Simulation summary

We ran DFT (PBEsol) on a neutral Mg self-interstitial in potassium sodium magnesium phosphide (KNaMg$_{2}$P$_{2}$) in P4mm (24-atom cell, from the pure elements) and found that its formation energy is 2.50 eV.